Task: estimate the ωB97M-V//ωB97X-D3(BJ) result for the gas-phase dissociative electron attachment e⁻ + Cu(OH)(Me-amd) → Cu(OH) + Me-amd⁻ (Me-amd: N,N'-dimethylacetamidinato) (remark: not checked against measurements).
Answer: thermochemical threshold E_th(0 K) 0.97 eV

Q: What does ωB97M-V//ωB97X-D3(BJ) give for the gas-phase dissociative ionization e⁻ + Ru(allyl)Br(CO)3 → Ru(allyl)(CO)3 + Br⁺ + 2 e⁻ (remark: not checked against measurements)?
A: The thermochemical threshold E_th(0 K) is 14.67 eV.